{"compound": "amorphous SiO2 with 4.1 OH/nm²", "system": "reaction [CHO2]* + Mo(CO)6 → [CHO2]Mo(CO)5* + CO at a full inhibitor layer of HCOOH (bound by HCOOH + OH* → CHO2* + H2O; 4.1 per nm²), 1.45 nm² cell, gas at 10 Pa", "method": "transition-state theory on rev-vdW-DF2//r²SCAN+rVV10", "remark": "not checked against measurements; one patch of a glass that a learned potential made; the slab has a lower form; with estimated vibrations", "E_A (Arrhenius) for volatile product desorption at 250 °C [eV]": 0.08, "log10[k_des(product) (s⁻¹)] at 250 °C": 12.7}
{"compound": "α-Al2O3", "space_group": "#167", "system": "aluminum vacancy, charge 0, spin 3/2, about C3 symmetry, nucleus: Al with 6 O at 1.82 to 1.98 Å, 1.93 Å from the atom with the most spin, mean of 3 alike", "method": "r²SCAN on HSE06 geometries", "remark": "the ground state is unsure; the isotropic part lacks core polarization", "isotropic hyperfine parameter a for ²⁷Al [MHz]": -7.17, "b(²⁷Al) = (A_∥ − A_iso)/2 [MHz]": 0.41}
{"compound": "quartz-type GeO2", "system": "complex of the hydrogen interstitial and a germanium vacancy, charge -1, atom: O with 1 Ge at 1.68 Å, 1.6 Å from the defect", "method": "r2SCAN", "ground-state q_Bader(O) [e]": -1.22, "Bader charge difference Δq of O (defective minus pristine crystal) [e]": 0.04}
{"compound": "SiGe (F-43m) at a substitutional Tl doping level of 7.3×10²⁰ cm⁻³ (Ge-site dopant fraction x = 3.12%)", "system": "ordered alloy, periodic array of neutral dopants, at the undoped r2SCAN lattice, no spin-orbit coupling", "method": "TASK on r²SCAN geometries", "remark": "the same calculation in HSE06 missed its lab check", "theoretical E_g(charged) − E_g(neutral) for the undoped host with as many holes in jellium [eV]": 0.018, "hole effective mass from the plasma frequency (undoped host in jellium, same p) [m_e]": 0.294, "bare plasma frequency ω_p of the pristine host at equal hole density in a uniform neutralising background [eV]": 1.85}
{"compound": "free-standing (201) slab of antipolar orthorhombic (Pbca) Hf0.5Zr0.5O2 with 8 cation layers", "system": "indexed on a 10.0 × 5.2 × 5.1 Å cell, Hf and Zr in alternate planes, bare", "method": "r²SCAN+rVV10", "remark": "not checked against measurements", "surface energy per unit area (mean of both faces) [J/m²]": 1.9, "ΔE vs. bulk monoclinic (P21/c) [meV per cation]": 568.1, "polymorph energy of the bulk from which the slab was cut, measured from the monoclinic (P21/c) bulk [meV per cation]": 21.6, "magnitude of the vacuum potential step across the slab [eV]": 0.01}
{"compound": "individual Si adatom on the TiN(111) slab whose next-layer N sites are saturated with adsorbed NH", "method": "r²SCAN+rVV10", "remark": "not checked against measurements; an idealized termination", "adsorption energy relative to the free atom (negative = bound) [eV]": -4.435}
{"compound": "reaction Mo((CH3)3CNH)((CH3)3CN)(NH)* + H* → Mo((CH3)3CN)(NH)* + (CH3)3CNH2* on Mo/N-terminated β-Mo2N(001)", "method": "harmonic transition-state theory on rev-vdW-DF2", "remark": "this method missed its lab check on barriers; the program warned about an electronic state", "300 °C reverse rate constant per site at unit coverages, log10(k/s⁻¹)": 0.0}
{"compound": "the gas-phase reaction Al(N(CH3)2)2(dmap) → Al(CH3N(CH2)CH2CH(CH3)O)(N(CH3)2) + HN(CH3)2", "system": "dmap: 1-dimethylamino-2-propoxide", "method": "rev-vdW-DF2//PBE0-D3(BJ)", "remark": "the same calculation in ωB97M-V missed its lab check on main-group barriers; the saddle lies below the separated products", "enthalpy barrier at 298 K for one step [kJ mol⁻¹]": 152.5}
{"compound": "PdAl", "space_group": "#198", "system": "(210) surface plane, outer planes as cut: Al/Pd/AlPd/AlPd at depths of 0.0/0.1/0.3/1.8 Å", "method": "optB88-vdW//rev-vdW-DF2", "remark": "not checked against measurements", "surface energy per unit area [J/m²]": 2.2}
{"compound": "wurtzite ZnO with Na on 8.33% of the cation sites and Y on 8.33% of the cation sites", "system": "stress-free, one quasi-random Zn40Na4Y4O48 cell", "method": "PBEsol", "remark": "not checked against measurements", "longitudinal wave velocity along the c axis at constant electric displacement [km/s]": 5.73}
{"compound": "adsorbed CO2 on clean NiAl(110)", "system": "coverage 1.08 per nm², intact", "method": "r²SCAN+rVV10", "remark": "at best metastable, as a reacted form is lower in r2SCAN+rVV10", "net Bader charge of the adsorbate [e]": -1.50, "ΔWF on adsorption [eV]": 0.33}
{"compound": "1 ML H(fcc)/Co(0001)", "system": "reaction SiMe3(NMe2) → SiMe3* + NMe2* (with further changes of bonds; SiMe3(NMe2) = (dimethylamino)trimethylsilane), 0.84 nm² cell", "method": "optB88-vdW//r²SCAN+rVV10", "remark": "r2SCAN+rVV10 missed its lab check on barriers", "surface reaction barrier starting from the adsorbed state [eV]": 2.56, "E_TS relative to the separated reactants [eV]": 1.79}